In experiments on CoS (P63/mmc), the formation enthalpy is -80.8 kJ/mol, or -0.419 eV/atom (298 K). CoS (R3m) (no spin) was studied in r²SCAN+rVV10, where its formation enthalpy equals -0.39 eV/atom.